Calculated properties

ωB97M-V//ωB97X-D3(BJ) gives gaseous OsF4 (name: osmium tetrafluoride) a contribution of osmium 5d atomic orbitals to the molecular orbital holding the excess electron in the relaxed anion of 72 %, a contribution of osmium 6s atomic orbitals to the molecular orbital holding the excess electron in the relaxed anion of 26 % and an RMS radius of the excess-electron orbital in the relaxed anion of 1.3 Å. DFT-PBEsol predicts that ZrPtGa (P-62m) (r2SCAN structure) has a ρ₀λ product along a (constant mean free path approximation) of 350 ×10⁻¹⁶ Ω m², a ρ₀λ product along c (constant mean free path approximation) of 9.72 ×10⁻¹⁶ Ω m² and a resistivity-mean free path product ρλ in the constant-λ approximation (from the orientationally averaged conductivity) of 27.6 ×10⁻¹⁶ Ω m². transition-state theory on rev-vdW-DF2//r²SCAN+rVV10 gives bis(cyclopentadienyl)dimethylhafnium adsorbed on amorphous Al2O3 with 7.2 OH per nm² (1.11 nm² cell, gas at 10 Pa) (remark: not checked against measurements; includes a surface proton's move; one patch of a glass that a learned potential made; the slab has a lower form) a log₁₀ of the equilibrium fractional surface coverage of the undissociated molecule at 250 °C, reactions excluded of -9.2. DFT-r2SCAN predicts that F on O's site next to Sn on Zn's site in wurtzite ZnO (P63mc) (charge +1) (remark: such values missed their lab check, which had only other elements) has an initial-state Zn 2p core-level binding-energy shift relative to the perfect crystal (single atom 2.3 Å from the defect center, lower value of the 2 inequivalent sites at that distance) of 0.81 eV, an initial-state Zn 2p core-level binding energy shift relative to the pristine crystal, averaged over 2 atoms at 2.3 Å from the defect center (higher value of 2 inequivalent site types at that distance) of 0.87 eV, an initial-state Zn 2p core-level binding energy shift relative to the pristine crystal for an atom 3.2 Å from the defect center of 0.65 eV and a Zn 2p binding-energy shift from the defect-free crystal in the initial-state approximation (average of 3 atoms 4.0 Å from the defect center) of 0.27 eV. r²SCAN+rVV10 predicts that wurtzite GaN with Lu on 33.3% of the cation sites ((0001) film at -3% biaxial strain, one quasi-random Ga32Lu16N48 cell) has a mean Z* of Ga normal to the c axis of 2.67 e, a mean Z*$_{zz}$ of Ga (z ∥ c) of 2.80 e, a mean Z* of Lu normal to the c axis of 2.90 e, a mean Z*$_{zz}$ of Lu (z ∥ c) of 3.03 e, a mean Z* of N normal to the c axis of -2.75 e and a mean Z*$_{zz}$ of N (z ∥ c) of -2.88 e. ωB97M-V//ωB97X-D3(BJ) gives the gas-phase ion-pair formation e⁻ + tBu-dad → (CH3)3CNCHCHNC(CH2)(CH3)2⁺ (rearranged) + H⁻ + e⁻ (parent molecule: 1,4-di-tert-butyl-1,4-diazabutadiene) (remark: not checked against measurements) a 0 K thermochemical threshold energy of 8.05 eV. harmonic transition-state theory on r²SCAN+rVV10//rev-vdW-DF2 gives the reaction N2H4* → 2 NH2* on Ru(0001) precovered with 9.8 NH per nm² (1.02 nm² cell) (remark: the same calculation in rev-vdW-DF2 missed its lab check on clean surfaces' barriers; the layer rearranges into a higher form than its reference, and a lower one may exist; the barrier may be too high, as the path starts above the reactants' lowest state) a log₁₀ of the forward rate constant k$_{f}$ (s⁻¹) at 200 °C of 6.6, a log₁₀ of the forward rate constant k$_{f}$ (s⁻¹) at 300 °C of 7.6, a log₁₀ of the forward rate constant k$_{f}$ (s⁻¹) at 400 °C of 8.4 and a log₁₀(k_−1/s⁻¹), reverse step, per site with θ = 1 for each reacting adsorbate, T = 300 °C of -2.9. DFT (LDA) predicts that tetragonal (P42/nmc) Hf0.5Zr0.5O2 with Y on 6.25% of the cation sites and compensating vacancies on 1.56% of the O sites (clamped to the polar phase's (111) plane at +2% biaxial strain, in its own lowest orientation, one quasi-random Hf15Zr15Y2O63 cell) (remark: not checked against measurements; the tetragonal cell is distorted, and is tetragonal only on average) has a shortest edge length of the pseudo-cubic unit cell of 5.064 Å, a middle pseudocubic lattice parameter of 5.080 Å and a longest pseudocubic lattice parameter of 5.158 Å.